First-principles data

Calculations on LiInGeS₄ (Pc) with r2SCAN yield an electronic part of the relative permittivity at the r²SCAN level of 4.89.

With r2SCAN, we obtain for BaSn(BO₃)₂ (R3̄) an electronic part of the relative permittivity at the r²SCAN level of 3.05.